Computed values

## monolayer BiOI on Cu(110)
r2SCAN+rVV10 with HSE06 band edges results
remark: this method failed a lab check: a barrier's change between two contacts, against spectra
p-type SBH: 2.681 eV